Crystal  Symmetry  Case  Functional  Remark  Result
Al₄Co₅W  P4/mmm, No. 123  (101) slab, 10.9 Å thick layer  r2SCAN  -  average DOS within approximately ±0.2 eV of the Fermi level 0.652 states/eV per atom
Bi₂SrO₄  C2/m, No. 12  substitutional As impurity at the O site (As_O) (site 3 of 4), on 1 of 16 sublattice sites  HSE06+D3(BJ)  doubtful: it includes the strain energy of another functional's geometry  energy of substitution 4.93 eV
WZrC₂  P3, No. 143  substitutional Hf impurity at the Zr site (Hf_Zr) (6-fold site), on 1 of 9 sublattice sites  TM  -  average DOS within approximately ±0.4 eV of the Fermi level 0.423 states/eV per atom
Cu₅AgNi  R3m, No. 160  (112̄0) slab, 3.9 Å thick layer  MACE-MPA-0 (machine-learned potential)  -  surface energy per unit area 1.36 J/m2
Sn₃Al₂Zn₃N₈  P4̄, No. 81  neutral Sn vacancy (V_Sn) (site 2 of 2), simulation box of 32 atoms  r2SCAN  -  average outward displacement of the defect's nearest neighbors 0.181 Å; largest displacement magnitude among host-lattice atoms 0.196 Å
Ni₃Fr₂S₄  Fmmm, No. 69  (110) slab, 10.1 Å thick layer  HSE06  -  total magnetic moment per atom 0.11 μB/atom
ScSe₂  -  (001) thin film, thickness of about 10 Å, with substitution of the outermost Se by S  PBEsol  -  VBM depth below vacuum 5.50 eV
MoTaSe₄  -  isolated sheet  PBEsol  -  work function φ 5.46 eV
Bi₂ZnF₁₂  -  neutral F vacancy (V_F) (site 3 of 6) in a sheet, simulation box of 30 atoms  HSE06  doubtful: a missing or small moment may come from starting with too little spin, or none  computed largest spacing between adjacent energy levels near the Fermi level 4.304 eV; computed highest occupied to lowest unoccupied eigenvalue gap 0.000 eV; net spin magnetization integrated over the cell 0.000 μ_B; largest on-site spin moment 0.000 μ_B
Y2NiZn  Fm-3m  Cu substituting for Ni, 25% Cu  TPSS  -  average DOS within approximately ±0.4 eV of the Fermi level 0.787 states/eV per atom
4H-niobium diselenide  P6̄m2, No. 187  substitutional Al impurity at the Nb site (Al_Nb) (site 3 of 3), on 1 of 12 sublattice sites  GFN1-xTB (tight binding)  -  average DOS within approximately ±0.4 eV of the Fermi level 1.089 states/eV per atom
Al₂In₆Sb₅PAs₂  Imm2, No. 44  -  HSE06  -  computed Eg 0.38 eV
TaPt4Se7Te3  P3m1  P substituting for Se (site 5 of 7), 1 in 21  rev-vdW-DF2  -  average DOS within approximately ±0.4 eV of the Fermi level 0.395 states/eV per atom
RuCoGa2  Fm-3m  -  PBEsol  -  average DOS within approximately ±0.2 eV of the Fermi level 0.499 states/eV per atom; average Fermi velocity 4.738 10⁵ m/s
In₄P₃Sb  R3m, No. 160  -  PBEsol  -  enthalpy of formation -0.13 eV atom⁻¹
NbCoCu  Amm2  Ir substituting for Co (6-fold site), 1 in 12  PBEsol  -  average DOS within approximately ±0.4 eV of the Fermi level 1.233 states/eV per atom; electron spin polarization in an energy window around EF -3.04 %; net spin magnetization integrated over the cell 5.213 μ_B; largest on-site spin moment 0.734 μ_B
PtRh  I4₁/amd, No. 141  (110) slab, 8.2 Å thick layer  r2SCAN  -  surface energy per unit area 2.40 J/m2
ScRbTe₂  R3̄m, No. 166  (112̄0) slab, 6.4 Å thick layer  LDA  -  computed direct gap Eg,dir 0.763 eV
Sc2GeTe4  P-1  -  HSE06  -  computed direct gap Eg,dir 1.286 eV
Ni₄IrNb  F4̄3m, No. 216  neutral Ni antisite on the Ir site (Ni_Ir), 24-atom simulation cell, with respect to the elemental phases  AM05  doubtful: it includes the strain energy of another functional's geometry  formation enthalpy 0.57 eV
Cu₅Mg  R32, No. 155  -  HSE06  -  average DOS within approximately ±0.4 eV of the Fermi level 0.242 states/eV per atom
Cd8S5SeTe2  Pmm2  neutral Te vacancy, 32-atom cell, from the pure elements  PBEsol  -  formation enthalpy 2.39 eV
MgVO3  Cmcm  Cl substituting for O (2-fold site), 1 in 18  HSE06  -  a-axis lattice constant 5.291 Å; cell parameter along the b axis 10.24 Å; c-axis lattice parameter 5.249 Å; average distance from the impurity site to its closest neighbour 2.303 Å; relative change in volume per atom 2.941 %
Zn4STe3  Amm2  neutral Te interstitial, 32-atom cell, from the pure elements  r2SCAN+D4  doubtful: it includes the strain energy of another functional's geometry  formation enthalpy 1.61 eV
SnCuRhMg  F4̄3m, No. 216  (110) slab, 4.4 Å thick layer  BEEF-vdW  doubtful: it includes the strain energy of another functional's geometry  surface energy per unit area 0.90 J/m2
InGa3Se4  -  neutral In vacancy in a sheet, 32-atom cell  HISS  doubtful  EA 5.94 eV
Mg₂SeI₂  P3̄m1, No. 164  -  LDA  -  bulk modulus 33 GPa
Ag₃SiF₇  Cm, No. 8  substitutional Pb impurity at the Ag site (Pb_Ag) (3-fold site), on 1 of 9 sublattice sites  LDA  doubtful: it includes the strain energy of another functional's geometry  energy of substitution -1.80 eV
Ga2GeTe  I-42d  (110) surface, 12.6 Å film  WC  -  EA 3.95 eV
Mg₂EuSb₂  P3̄m1, No. 164  substitutional Y impurity at the Eu site (Y_Eu), on 1 of 6 sublattice sites  PBEsol  -  a-axis lattice constant 4.662 Å; c-axis lattice parameter 7.427 Å; mean distance between the dopant and its 6 nearest neighbours 3.179 Å; relative change in volume per atom -1.337 %
Al₂Ga₂Mn₃  -  (100) thin film, ~8 Å thick, indexed on the ordered crystal's axes, outermost Al replaced by Sn  HISS  -  average DOS within approximately ±0.2 eV of the Fermi level 0.352 states/eV per atom; electron spin polarization in an energy window around EF -22.88 %; largest on-site spin moment 3.980 μ_B
Pt₄BaB₄  I4/m, No. 87  (001) slab, 5.3 Å thick layer  r2SCAN+SOC  doubtful: it includes the strain energy of another functional's geometry  surface energy per unit area 1.37 J/m2